First-principles data

| Compound | Space group | Functional | Energy of formation [eV per atom] |
|---|---|---|---|
| tetragonal CuRhFe | P4/nmm | DFT (r2SCAN) | -0.1 |
| rhombohedral Au2PdCa | R-3m | DFT (r2SCAN) | -0.6 |
| orthorhombic MnCeBa2S5 | Cmc21 | r²SCAN+rVV10 | -2.1 |
| Nb2PtZn | Pmmm | DFT (r2SCAN) | -0.4 |
| monoclinic Ba4Se2IBr | P2/m | r²SCAN+rVV10 | -2.1 |
| monoclinic PdCa2Ge | P21/m | DFT (r2SCAN) | -0.7 |
| monoclinic YCeNa2S4 | P2/m | DFT (r2SCAN) | -2.1 |
| orthorhombic Sn4PtY | Cmcm | DFT (r2SCAN) | -0.5 |
| La3BeAlS7 | P63 | DFT (r2SCAN) | -2.0 |
| monoclinic Ti8C4Bi | C2/m | DFT (r2SCAN) | -0.7 |
| orthorhombic ZnNi12B5 | Immm | DFT (r2SCAN) | -0.2 |
| C16H12BrNO5S | P-1 | r²SCAN+rVV10 | -0.2 |
| tetragonal HgGdSbO | P4/nmm | DFT (r2SCAN) | -1.6 |
| tetragonal Zr3Se2 | I4/mmm | r²SCAN+rVV10 | -1.2 |
| orthorhombic Th2RbSe6 | Immm | r²SCAN+rVV10 | -1.7 |
| Sc3Sn | Pmmn | DFT (r2SCAN) | -0.5 |
| orthorhombic Cu2TlKCl4 | I222 | r²SCAN+rVV10 | -1.2 |
| tetragonal Zr4HfScGe4 | P4/m | DFT (r2SCAN) | -0.9 |
| orthorhombic Cd3Cs2Te4 | Ibam | r²SCAN+rVV10 | -0.9 |
| monoclinic C11H9F2N3O2 | P21 | r²SCAN+rVV10 | -0.3 |
| tetragonal W3V2Ta | P4/mmm | DFT (r2SCAN) | -0.1 |
| triclinic W5V4Nb2 | P-1 | DFT (r2SCAN) | 0.0 |
| monoclinic ScAgCaTe3 | P21/m | r²SCAN+rVV10 | -1.2 |
| tetragonal CdHgGeSe4 | I-4 | r²SCAN+rVV10 | -0.4 |